Calculated properties

PET-OMAD-S (machine-learned potential) run on InGa3Al2N6 (C222) finished: average volume per atom = 11.7 Å³ per atom
PET-MAD-S 1.6+D3(BJ) (machine-learned potential) run on MgHg3Se2Te2 (Cmm2) (remark: without LO-TO splitting) finished: maximum zone-center phonon frequency (no LO-TO splitting) = 286 cm^-1
r2SCAN meta-GGA run on rhombohedral Sc2SbSe (R-3m, No. 166) finished: D_calc = 5.260 g/cm³, average nearest-neighbor distance ⟨dNN⟩ = 2.817 angstrom, lattice constant a = 4.008 angstrom, c-axis lattice parameter = 19.79 angstrom, mean Se-site bond distance (CN = 6) = 2.791 angstrom
DFT (PBEsol) run on tetragonal HfAu8 (I4/mmm, No. 139) finished: enthalpy of formation = -0.19 eV per atom